DFT results

## gaseous Ru(C6H6)(chd), 10 Pa in 100 Pa of N2, chd: 1,3-cyclohexadiene
unimolecular rate theory on ωB97M(2)//PBE0-D3(BJ) results
remark: the same calculation in ωB97M-V missed its lab check on main-group rates; faster routes may be missing; far from the other functionals
decadic logarithm of the maximum total rate coefficient for single-step unimolecular decomposition in s⁻¹ at 100 °C: -30.6
decadic logarithm of the maximum total rate coefficient for single-step unimolecular decomposition in s⁻¹ at 200 °C: -20.2
decadic logarithm of the maximum total rate coefficient for single-step unimolecular decomposition in s⁻¹ at 300 °C: -13.4
decadic logarithm of the maximum total rate coefficient for single-step unimolecular decomposition in s⁻¹ at 400 °C: -8.6
temperature where the upper bound to the summed rate of one-step unimolecular decomposition pathways equals 0.01 s⁻¹: 615 °C

## (113) twin boundary of C54 TiSi₂ with an interstitial C atom, one solute atom per 0.72 nm², with a the shortest axis and c the longest
RPBE results
remark: not checked against measurements
interstitial segregation energy from bulk TiSi₂ at the lowest-energy segregation site (negative if exothermic): -1.78 eV

## bare Mo(110), phenol adsorbed, 1.12 nm² cell
rev-vdW-DF2//r2SCAN+rVV10 results
remark: this method missed its lab check on desorption
E_ads of the molecule (negative = bound): -2.68 eV

## amorphous TiO₂ with 4.1 OH/nm², reaction [C5H13O2Si]* + Ru(tmm)(CO)3 → [C5H13O2Si]Ru(tmm)(CO)2* + CO (Ru(tmm)(CO)3 = tricarbonyl(trimethylenemethane)ruthenium) at a full inhibitor layer of trimethoxy(propyl)silane (bound by Si(nPr)(OMe)3 + H* → SiC5H13O2* + CH4O; 2.0 per nm²), 1.46 nm² cell, gas at 10 Pa
transition-state theory on r2SCAN+rVV10 results
remark: not checked against measurements; an unconfirmed saddle; one patch of a glass that a learned potential made; with estimated vibrations
Arrhenius activation energy referenced to the adsorbed state at 250 °C: 1.67 eV
log10 of the prefactor of the reaction from the adsorbed state in s⁻¹ at 250 °C: 12.7
log k (base 10, k in s⁻¹) for the surface reaction from the adsorbed state at 250 °C: -3.4
log10 k_r (reverse reaction, k_r in s⁻¹) at 250 °C: 9.6
log10 of the reaction probability per surface collision at 250 °C: -15.7

## the intermediate in the aqueous cleavage of the Si-O bond of Si(OSiH3)2(CH3)-OSiH3 (a cluster model of a low-k organosilicate) by NH2O⁻, 3 further explicit waters, etchant at 1 mol/L, associative path; at this point: adduct
ωB97M-V/SMD//B3LYP-D4 results
Si-O Wiberg bond order (bond to the leaving group): 0.66
charge of the central Si in Knizia's intrinsic atomic orbital scheme: 1.74 e
charge of the departing O atom in the intrinsic atomic orbital basis: -1.01 e

## gas-phase reaction Zr(CH2Ph)Cl3 → ZrCl3 + CH2Ph
a collision-limit estimate on ωB97M-V//PBE0-D3(BJ) results
remark: not checked against measurements
log10(k∞,max/s⁻¹) at 200 °C: -9.8
log10(k∞,max/s⁻¹) at 300 °C: -4.7
log10(k∞,max/s⁻¹) at 400 °C: -1.2

## W(110), with half a layer of O in threefold hollows (2×1), etch step *W + *OH + HF(g) → *W-F + H2O(g) (HF turning OH into H2O; once the site has reacted with 1 HF), 1.13 nm² cell
r2SCAN+rVV10 results
remark: not checked against measurements
reactant adsorption energy before reaction (negative means binding): -0.61 eV
reaction energy at infinite separation of both reactants and products: 0.40 eV
energy of the separated products relative to the separated reactants, at the most favourable site found: 0.22 eV
E(adsorbed products) − E(separated reactants): -0.76 eV

## gas-phase reaction HfCl4 + Si(OH)(CH3)(OSiH3)2 → Hf(OSi(CH3)(OSiH3)2)Cl3 + HCl, second reactant: a molecular model of a silanol beside a methyl; surface modeled: a low-k organosilicate
ωB97M-V//ωB97X-D3(BJ) results
remark: another of the model's groups binds in the highest saddle, which may lie too low
Eckart tunneling correction factor for the highest transition state at 100 °C: 1
Eckart tunneling correction factor for the highest transition state at 200 °C: 1
Eckart tunneling correction factor for the highest transition state at 300 °C: 1
Eckart tunneling correction factor for the highest transition state at 400 °C: 1

## diffusion of the Ni self-interstitial along the Σ5 (210)[001] symmetric tilt grain boundary in CsCl-type NiAl
r2SCAN results
remark: not checked against measurements
migration barrier along [001]: 0.50 eV
migration barrier along [1-20]: 1.21 eV
lowest-direction migration energy relative to bulk: 0.28 eV
migration barrier in the easiest direction minus the bulk's, plus the segregation energy: -2.74 eV

## beta-Si₃N₄, complex of carbon substituting for silicon and a vacancy on the nitrogen sublattice, charge +1, Cs symmetry, local vibrational mode: the 2nd highest of 2
r2SCAN results
harmonic frequency: 1210 1/cm
ω_harm (¹²C → ¹³C at the defect's C): 1182 1/cm

## Al(CH₃)₃F adspecies on the Al termination of Al₃Ta(110)
rev-vdW-DF2 results
minimum bond length from adsorbed-species fluorine to surface aluminum: 1.80 Å
d_max(Al-C) within the adsorbate: 2.01 Å
length of the Al–F bond in the adsorbed state: 1.91 Å

## the gas-phase dissociative electron attachment e⁻ + GaMe(Me-amd) → Ga(Me-amd)⁻ (rearranged) + CH3, Me-amd: N,N'-dimethylacetamidinato
ωB97M-V//ωB97X-D3(BJ) results
remark: not checked against measurements
thermodynamic threshold (T = 0 K): 1.51 eV

## amorphous SiO₂ with 4.1 OH groups/nm², surface O atom (bonded to 2 Si, and to Hf of the adsorbate; 0.7 Å below the adsorbate-free surface's top heavy atom) beside intact adsorbed Hf(NEtMe)4, coverage 0.69 per nm²
HSE06 ΔSCF on r2SCAN+rVV10 geometries results
remark: its lab check passed, but had no case like this; one small patch, and a learned potential made the glass; the surface is metastable, as it has a lower form; at best metastable, as a reacted form is lower
E_B(O 1s) (adsorbate-free surface E_vac = 0, calibrated to one experimental line): 537.39 eV
O 1s binding energy shift relative to the substrate peak: -0.78 eV

## amorphous oxide with a metal composition of In:Ga:Zn = 1:4:1, Ga atom (neighbours O at 1.87, 1.94, 1.94, 1.97, 2.14 and 2.32 Å; nearest metal Ga at 2.90 Å; 4.03 Å from the defect) at interstitial H (charge 0; as a hydroxyl; nearest metals Ga at 2.1 Å, Ga at 2.4 Å, Zn at 2.4 Å, Ga at 2.6 Å and Ga at 3.3 Å)
r2SCAN results
remark: a learned potential made the glass; it may ionize in a larger cell; this form is never the stable one in HSE06
spin-up minus spin-down s-electron count in the atomic PAW sphere: 0.004 electrons
α minus β p-electron population in the atom's PAW sphere: 0.002 electrons
on-site d spin population (PAW sphere): 0.000 electrons

## Ru–Tl pair (neutral atoms, isolated), lowest electronic state found, classical scattering by the repulsive part of the potential, by centre-of-mass energy
scalar-relativistic PBE0 results
remark: not checked against measurements
elastic momentum-transfer cross section Q_m at 100 eV: 5.60 Å²
elastic momentum-transfer cross section Q_m at 300 eV: 3.62 Å²
elastic momentum-transfer cross section Q_m at 1000 eV: 2.09 Å²
elastic momentum-transfer cross section Q_m at 3000 eV: 1.18 Å²

## zinc-blende InP, rhenium substituting for indium
r2SCAN+rVV10 results
QTAIM charge of the Re atom with the defect in the +2 charge state: 0.73 e
QTAIM charge of the Re atom with the defect in the +1 charge state: 0.66 e
QTAIM charge of the Re atom with the defect in the 0 charge state: 0.58 e